* the gas-phase dissociation InOF⁻ → InO⁻ + F: ωB97M-V//ωB97X-D3(BJ) (remark: not checked against measurements) 0 K dissociation energy 3.83 eV
* gas-phase dissociation Ir(C5Me5)(CO)⁺ → Ir(CO) + C5Me5⁺: ωB97M-V//ωB97X-D3(BJ) (remark: not checked against measurements) 0 K dissociation energy 3.99 eV
* gas-phase unimolecular decomposition of the ZrF<sub>2</sub>(OH)<sub>2</sub> cation to the ZrF<sub>2</sub>(OH) cation and neutral OH: ωB97M-V//ωB97X-D3(BJ) (remark: not checked against measurements) 0 K dissociation energy 1.52 eV
* gas-phase dissociation AsCl2(NHtBu)⁺ → AsCl2 + NHtBu⁺ (rearranged): ωB97M-V//ωB97X-D3(BJ) (remark: not checked against measurements; the ion is at best metastable) 0 K dissociation energy -0.91 eV
* the gas-phase dissociation WS⁻ → W⁻ + S: ωB97M-V//ωB97X-D3(BJ) (remark: not checked against measurements; includes a large, rough spin-orbit shift; a ground state's spin is unsure) 0 K dissociation energy 5.63 eV
* dissociation of gaseous BH(PH<sub>3</sub>)⁺ into B(PH<sub>3</sub>) and H⁺: ωB97M-V//ωB97X-D3(BJ) (remark: not checked against measurements; a ground state's spin is unsure) 0 K dissociation energy 10.34 eV
* gas-phase dissociation Ta(NtBu)Cl⁺ → TaCl⁺ + NtBu: ωB97M-V//ωB97X-D3(BJ) (remark: not checked against measurements) 0 K dissociation energy 6.40 eV
* Fe + I⁺ dissociation channel of gas-phase FeI⁺: ωB97M-V//ωB97X-D3(BJ) (remark: not checked against measurements; includes a large, rough spin-orbit shift) 0 K dissociation energy 4.74 eV
* gas-phase dissociation LaH(vinyl)2⁺ (rearranged) → La(vinyl)2⁺ + H: ωB97M-V//ωB97X-D3(BJ) (remark: not checked against measurements) 0 K dissociation energy 2.75 eV
* gas-phase dissociation SnMe(OMe)3⁻ → Sn(OMe)3⁻ + CH3: ωB97M-V//ωB97X-D3(BJ) (remark: not checked against measurements) 0 K dissociation energy 0.36 eV
* the gas-phase dissociation NiCpH⁺ (rearranged) → NiH⁺ + Cp: ωB97M-V//ωB97X-D3(BJ) (remark: not checked against measurements; unsure, as CCSD(T) disagrees) 0 K dissociation energy 4.33 eV
* gas-phase dissociation LaCl2(NEtMe)⁺ → LaCl(NEtMe) + Cl⁺: ωB97M-V//ωB97X-D3(BJ) (remark: not checked against measurements) 0 K dissociation energy 11.00 eV